Calculated properties

[r²SCAN+SOC] Sc5Si3 (P63/mcm), W substituting for Sc (15-fold site), 1 in 30: N(E) within ~0.4 eV of E_F = 0.598 states/eV per atom